First-principles data

r2SCAN predicts that TmBiO3 [R3c] has a volumetric mass density of 9.25 g/cm3 and a ΔE vs. competing phases of 40 meV/atom.